magnesium cyanamide (MgCN2) (R-3m, rhombohedral), Te substitutional on Mg (Te_Mg), 1 in every 8 substituted | r²SCAN | ΔE_sub: 7.6 eV
L12 FePd3 (Pm-3m), Pb substituting for Fe, 1 in 8 | GGA-PBEsol (remark: doubtful) | net spin magnetization integrated over the cell: 29.63 Bohr magnetons
Ni2Pd4Fe3 (C2/m, monoclinic) | r²SCAN | net spin moment: 1.4 Bohr magnetons per atom
Ca3SrO4 (Pm-3m, cubic), Bi substitutional on Sr (Bi_Sr), 1 in every 4 substituted | DD-RSH-CAM (remark: doubtful) | net spin magnetization integrated over the cell: 0.250 Bohr magnetons | largest single-site spin moment (m_max): 0.061 Bohr magnetons
AuYSi (P-6m2, hexagonal), (11-20) surface plane, film 6.4 angstroms in thickness | DFT-LDA (remark: doubtful: it includes the strain energy of another functional's geometry) | surface formation energy: 1.7 J/m²
lanthanum niobate (LaNbO4) (Cmc2_1, orthorhombic), (110) surface plane, film 7.6 angstroms in thickness | HSE | E_vac − E_VBM: 6.7 eV
Au2SiTe4, (101)-oriented film, ~10 Å thick, indexed on the ordered crystal's axes, outermost Te replaced by Se | GGA-PBEsol | mean nearest-neighbour distance: 2.468 angstrom | thickness excluding van der Waals radii: 8.604 angstrom | shortest interatomic distance between a substituted site and the remainder of the film: 2.239 angstrom
Zn3RhCa2 (R-3m, rhombohedral), neutral Zn vacancy (V_Zn), 24-atom supercell, referenced to the pure elements | MS2 (remark: doubtful: it includes the strain energy of another functional's geometry) | E_form: 1.3 eV